Simulation summary

When BaSr3Mg2As4 (space group Cm) is calculated with r2SCAN meta-GGA, the ΔEf is -1.26 eV/atom.

When ordered AlP0.4As0.6 (space group Imm2) is calculated with r2SCAN meta-GGA, the ΔEf is -0.67 eV/atom.

When InGa2B2Sb5 (space group R3m) is calculated with r²SCAN+SOC, the ΔEf is 0.20 eV/atom.

When SnCuP (space group P-62m) is calculated with TM (remark: doubtful: it includes the strain energy of another functional's geometry), the ΔEf is 0.11 eV/atom.

When InAl3NSb3 (space group R3m) is calculated with MS0, the ΔEf is -0.08 eV/atom.

We ran r2SCAN meta-GGA on ordered ZnSe0.5S0.5 (space group R3m) (remark: doubtful: the cell may not be fully relaxed) and found that its ΔEf is -0.47 eV/atom.

When HfTa2S5Se (space group P3m1) is calculated with optPBE-vdW, the ΔEf is -1.28 eV/atom.

When ordered Sc0.2In0.6Al0.2N (space group R3m) is calculated with DFT-LDA (remark: doubtful: it includes the strain energy of another functional's geometry), the ΔEf is -0.79 eV/atom.

When Zr4CuAg (space group P4/mmm) is calculated with HSE06 hybrid DFT, the ΔEf is -0.12 eV/atom.

When Hf5Ag (space group P4/mmm) is calculated with r2SCAN meta-GGA, the ΔEf is 0.00 eV/atom.

When B6C (space group R-3m) is calculated with HSE06 hybrid DFT, the ΔEf is -0.03 eV/atom.

We ran DFT (PBEsol) on Au3Zn2 (space group Immm) and found that its ΔEf is -0.19 eV/atom.

When MgScS2 (space group R-3m) is calculated with HSE06 hybrid DFT, the ΔEf is -1.72 eV/atom.

When A15 Ti3Au is calculated with HSE06 hybrid DFT, the ΔEf is -0.35 eV/atom.

When PtPdTe4 (space group P2_1/c) is calculated with TM (remark: doubtful: it includes the strain energy of another functional's geometry), the ΔEf is -0.29 eV/atom.

When WVSe2Te2 (space group P3m1) is calculated with rVV10, the ΔEf is -0.31 eV/atom.

We ran mBEEF on TiCoAl2 (space group P4/mmm) and found that its ΔEf is -0.42 eV/atom.

We ran r2SCAN meta-GGA on SrLiBi (space group P63/mmc) and found that its ΔEf is -1.00 eV/atom.

When ordered LaP0.5As0.5 (space group R-3m) is calculated with r2SCAN meta-GGA, the ΔEf is -1.84 eV/atom.

We ran DFT-LDA on Ca3CoC4 (space group C2/m) and found that its ΔEf is -0.03 eV/atom.

When MgAg5 (space group F-43m) is calculated with DFT (PBEsol), the ΔEf is 0.02 eV/atom.

We ran r2SCAN meta-GGA on TiPd (space group P21/m) and found that its ΔEf is -0.56 eV/atom.

When RuAuBi2O6 (space group R3) is calculated with HSE06 hybrid DFT (remark: doubtful), the ΔEf is -0.73 eV/atom.

We ran SevenNet-l3i5 (machine-learned potential) on In2GaAl3P6 (space group P31m) and found that its ΔEf is -0.46 eV/atom.